{"compound": "ST12 germanium(201) slab", "method": "DFT (r2SCAN)", "remark": "may be polar", "surface energy [J/m2]": 0.89, "expt.": "Ge (Fd-3m): surface energy 1.06 J/m² ({111} implied)"}
{"compound": "hexagonal AlTi4C3(10-11) slab", "space_group": "P63/mmc", "method": "DFT (r2SCAN)", "surface energy [J/m2]": 2.32}
{"compound": "rhombohedral GaSbPo2(02-21) slab", "space_group": "R-3m", "method": "r2SCAN+D4", "surface energy [J/m2]": 0.41}
{"compound": "monoclinic Fe6SiB(100) slab", "space_group": "P21/m", "method": "DFT (r2SCAN)", "surface energy [J/m2]": 2.16}
{"compound": "cubic Be3Ba4Si20(210) slab", "space_group": "Pm-3n", "method": "DFT (r2SCAN)", "surface energy [J/m2]": 0.97}
{"compound": "triclinic Hf3Th7O20(31-1) slab", "space_group": "P1", "method": "DFT (r2SCAN)", "surface energy [J/m2]": 1.03}
{"compound": "rhombohedral IrNiBa2O6(0001) slab", "space_group": "R-3m", "method": "DFT (r2SCAN)", "surface energy [J/m2]": 0.89}
{"compound": "orthorhombic Sn2Pb2AuCs3(100) slab", "space_group": "Pmmn", "method": "r2SCAN+rVV10", "surface energy [J/m2]": 0.27}
{"compound": "cubic RhCo3(111) slab", "space_group": "Fm-3m", "method": "DFT (r2SCAN)", "remark": "perhaps lowered by a distortion", "surface energy [J/m2]": 2.61}
{"compound": "monoclinic Fe8Zn3CaO16(100) slab", "space_group": "C2", "method": "r2SCAN+U", "remark": "may be polar", "surface energy [J/m2]": 1.17}
{"compound": "orthorhombic Sc3CaO5(012) slab", "space_group": "Cmcm", "method": "DFT (r2SCAN)", "surface energy [J/m2]": 1.32}
{"compound": "monoclinic HgNaKGe(010) slab", "space_group": "P21/m", "method": "r2SCAN+rVV10", "surface energy [J/m2]": 0.43}